First-principles data

When a neutral Te atom on Si's site in clean antimony-terminated silicon (001) surface, 2×1 (2.36 nm² slab cell) is calculated with r2SCAN+rVV10, the average tellurium–host bond length (tellurium in the second atomic layer) is 2.83 Å, the d̄(Te–host), third layer, inter-row site is 2.70 Å, the mean host–Te bond length for substitutional Te in the fourth atomic layer under a dimer row is 2.66 Å, the average Te–host bond length for Te in the sixth atomic layer is 2.67 Å and the average Te–host bond length, ninth atomic layer is 2.67 Å.